Simulation summary

Calculations on the reaction Si-H* + SiH3(NSi2H6) → Si-NSi2H6* + SiH4 (ligand's swap with surface hydrogen) on Si(100)-2×1 fully terminated by H–Si–Si–H dimers (1.18 nm² cell) with rev-vdW-DF2//r2SCAN+rVV10 (remark: not checked against measurements; the saddle covers only part of the step) yield an E_act (adsorbed reactants → TS) of 1.54 eV, a ΔETS (vs. separated reactants) of 1.06 eV, a reverse activation energy relative to the adsorbed products of 1.44 eV and an overall kinetic barrier (largest E_later − E_earlier over all pairs of states, counting desorption) of 1.54 eV.
With HSE06-D3(BJ)//r2SCAN+rVV10, we obtain for the reaction O-H* + HfCl4 → O-HfCl3* + HCl on amorphous SiO2 surface with an OH density of 4.1 nm⁻² (1.45 nm² cell) (remark: r2SCAN+rVV10 missed its lab check on barriers; one patch of a glass that a learned potential made; the slab has a lower form) a surface reaction barrier starting from the adsorbed state of 0.63 eV and a saddle-point energy relative to the isolated reactants of -0.73 eV.
With ωB97M-V//r2SCAN+rVV10, we obtain for the reaction N-H* + HfCp(OMe)3 → N-Hf(C5H5)(OMe)2* + MeOH (HfCp(OMe)3 = (cyclopentadienyl)trimethoxohafnium) on a-Si3N4 with 4.3 NH2/nm² and 4.3 NH/nm² (1.16 nm² cell) (remark: r2SCAN+rVV10 missed its lab check on barriers; its edge-sharing tetrahedra may be unusually reactive; one patch of a glass that a learned potential made; the slab has a lower form) a surface reaction barrier starting from the adsorbed state of 0.85 eV and a saddle-point energy relative to the isolated reactants of -0.61 eV.
Calculations on the reaction GaCl3(g) + H* → GaCl2* + HCl(g) (exchange with a surface group; the two bonds swap partners) at a surface Ge atom next to Ge on H/Si(001)-(2×1) (2.36 nm² cell) with rev-vdW-DF2//r2SCAN+rVV10 (remark: not checked against measurements) yield a barrier height referenced to the adsorbed state of 1.01 eV, an energy of the transition state above the separated reactants of 0.36 eV, a reverse activation energy from the adsorbed products of 0.75 eV and an overall kinetic barrier for reaction and desorption (largest cumulative climb between any state and a later one) of 1.01 eV.